DFT results

PBEsol run on In3AlP4 (P-4m2) finished: θ_D from elastic constants = 328.9 K
r2SCAN run on LiNi2Si (Fm-3m) finished: volume = 10 A^3/atom
LDA run on rhombohedral AlBN2 (R3m, rhombohedral), +1.5% equibiaxial strain in (0001) finished: theoretical energy band gap = 2.9 eV
PBEsol run on alpha-GeTe, under an applied pressure of 2 GPa finished: bulk modulus B_0 = 56 GPa [measured: GeTe (R3m) at ambient pressure: bulk modulus 49.9 GPa]